reaction HCOOH* → HCO* + OH* on Rh(111) precovered with 1.9 (MeCp) per nm², supercell area of 1.57 nm² by RPBE//rev-vdW-DF2 (remark: the clean surface's cell may differ in width) -> energy of the transition state less that on the clean surface, both relative to the gas 0.04 eV
an α-In2Se3-type monolayer of AlGaSe2Te (Se-Al-Te-Ga-Se from the bottom), the polar form is the one with its fourfold metal below, in a form with sixfold metals and the middle anion centred (AbCaB), on the polar form's lattice by r2SCAN+rVV10 (remark: not checked against measurements; rough, as the gap is nearly or fully closed; the gap closes away from the polar form, so it's sensitive to the k-mesh; the polar form is unstable) -> energy relative to the polar form -30.88 meV per 5-atom cell
amorphous indium gallium zinc oxide with an atomic ratio of In:Ga:Zn = 3:2:1, O atom (neighbours Ga at 1.91 Å (which has 4 O), Ga at 2.02 Å (6 O), In at 2.16 Å (4 O), In at 2.29 Å (6 O); 2.45 Å from the defect) at interstitial H (charge -1; as H on metal; nearest metals Ga at 1.7 Å, In at 2.1 Å, In at 2.1 Å, In at 2.9 Å and Ga at 3.2 Å) by LAK on r2SCAN geometries (remark: such values missed their lab check; a learned potential made the glass; usually not the lowest form at this charge; the sign means little, as η is near 1) -> quadrupole coupling C_Q of ¹⁷O 2.15 MHz, field-gradient asymmetry η 0.92
ordered PbZr0.5Ti0.5O3 in R3m, Co-for-Ti substitution (CoTi) by r²SCAN -> distance from the Co atom to its nearest neighbour, O (charge -1) 1.94 Å, displacement of the Co atom from the lattice site (charge -1) 0.14 Å, distance from the Co atom to its nearest neighbour, O (charge -2) 2.02 Å, displacement of the Co atom from the lattice site (charge -2) 0.06 Å
reaction of the F⁻ anion with Sn(OH)3–OSn(OH)3 (model compound for SnO2) that cleaves the Sn–O linkage in water, 6 additional explicit waters, etchant concentration 1 mol/L, via initial coordination of the entering group to the metal by LC-ωPBE-D3(BJ)/SMD//B3LYP-D4 (remark: this method missed its lab check; no saddle was found, so a constrained structure stands in for it; includes the metal's uptake of water; the metal may hold too few waters; forms with a further bridge, which can be much lower, were left out) -> Gibbs energy of the second transition state relative to the separated reactants (Sn-O breaks, 25 °C) -89.6 kJ/mol
theta-Al2O3, Mg–N complex (MgAl–NO), charge +1, spin 1/2, on the O site with 3 Al at a mean 1.83 Å and the Al site with 6 O at a mean 1.93 Å, about C1 symmetry, nucleus: Mg with 5 O at 1.94 to 2.08 Å, part of the defect, 2.75 Å from the atom with the most spin by PBEsol on HSE06 geometries (remark: the isotropic part lacks core polarization) -> isotropic ²⁵Mg hyperfine coupling a -0.18 MHz, axial ²⁵Mg hyperfine coupling b (A∥ = a + 2b) -0.32 MHz
amorphous indium gallium zinc oxide with an atomic ratio of In:Ga:Zn = 1:4:1, O atom (bonded to 2 In and 2 Ga; 3.51 Å from the defect) at interstitial H (charge -1; as a hydroxyl; nearest metals Ga at 2.3 Å, Ga at 2.5 Å, Ga at 2.5 Å, Ga at 2.6 Å and Ga at 2.7 Å) by HSE06 on r2SCAN geometries (remark: such values missed their lab check; a learned potential made the glass; it may ionize in a larger cell; metals trap two of the electrons, and in HSE06 such forms are almost never as stable as charge +1) -> quadrupole coupling C_Q of ¹⁷O -1.58 MHz
the reaction SiH2Cl2* → SiHCl2* + H* on Si-terminated IrSi(011) (axes b < a < c) precovered with 10.2 F per nm², 1.57 nm² cell by harmonic transition-state theory on rev-vdW-DF2 (remark: this method missed its lab check on clean surfaces' barriers; the surface itself rearranges; the layer rearranges into a lower form than its reference; an adsorbed state may be short-lived; it may split as it lands; the layer has a lower arrangement that the search missed; counts from the reactant's rearranged layer; the search may have missed a lower arrangement of the layer; may include a further rebuilding of the surface) -> log10 of the forward rate constant in s⁻¹ (200 °C) 7.4, log10 of the forward rate constant in s⁻¹ (300 °C) 8.3, log10 of the forward rate constant in s⁻¹ (400 °C) 8.9
Pd in Fm-3m, pure shear stress on the (111) plane in the [-1-12] direction by r²SCAN (remark: a lower, probably false magnetic state was set aside) -> true shear stress (at 1.4% shear strain) 0.42 GPa, true shear stress (at 3.5% shear strain) 1.12 GPa, true shear stress (at 7% shear strain) 2.29 GPa
a single N adatom on Mo(100) by transition-state theory on r2SCAN+rVV10 with PBEsol's prefactor (remark: this method missed its lab check on barriers; probably depends on the cell's size; the slab's magnetism may be an artefact) -> rate per path of hopping in the easiest direction (25 °C) 6e-07 s⁻¹, rate per path of hopping in the easiest direction (100 °C) 0.0042 s⁻¹, rate per path of hopping in the easiest direction (250 °C) 100 s⁻¹, rate per path of hopping in the easiest direction (400 °C) 27000 s⁻¹
chlorine-covered germanium (111) surface, reaction GeCl2(g) + Cl* → GeCl3* (insertion in a surface bond) at a surface Ge atom, 1.25 nm² supercell by transition-state theory on RPBE//r2SCAN+rVV10 (remark: not checked against measurements) -> log10 of the rate of crossing the barrier in s⁻¹ (from the gas at 1 Torr, per free site, 300 °C) -14.4, log10 of the rate of crossing the barrier in s⁻¹ (from the gas at 1 Torr, per free site, 400 °C) -12.2, log10 of the rate of crossing the barrier in s⁻¹ (from the gas at 1 Torr, per free site, 500 °C) -10.5
Hf(NMe2)4 adsorbed on hydroxylated monoclinic ZrO2(001), with 7.5 bridging OH per nm², molecular adsorption, coverage 0.93 nm⁻² by ωB97M-V//r2SCAN+rVV10 (remark: not checked against measurements; at best metastable, as a reacted form is lower in r2SCAN+rVV10) -> adsorption energy (negative if bound) -2.63 eV